## RuAsSe (P21/c)
r2SCAN+rVV10 results
net magnetization: 0.0 Bohr magnetons per atom

## orthorhombic Sn₂ZnO₃ (Cmc2₁)
HSE06 hybrid DFT results
net magnetization: 0.0 Bohr magnetons per atom

## β-MnO₂ (P4₂/mnm)
r2SCAN meta-GGA results
calculated direct gap Eg^dir: 1.07 eV
measured: band gap = 0.26 eV (β)

## tetragonal MoFeSr₂O₆ (I4/m)
r2SCAN, for the best-conducting or the mean polarisation results
lowest plasmon energy (best-conducting or mean polarization): 1.27 eV

## trigonal SnAlGa₄KP₆ (P3m1)
HSE06 hybrid DFT results
calculated direct gap Eg^dir: 1.35 eV
calculated density: 3.71 g/cm3
decomposition energy (negative if stable): 24 meV/atom

## (101̄0) hexagonal WC surface
DFT (PBEsol) results
surface formation energy: 4.0 J m⁻²
measured: WC (P-6m2): mean surface energy = 2.8 J/m²

## monoclinic V₂TaP₆ (C2/m)
r2SCAN meta-GGA results
calculated density: 5.99 g/cm3
decomposition energy (negative if stable): 26 meV/atom
cohesive energy per atom: 4.84 eV atom⁻¹
total DOS at the Fermi energy: 0.08 per eV per atom

## hexagonal MoZnN₂ (P6₃mc)
r2SCAN meta-GGA results
mean atomic volume: 10 Å³/atom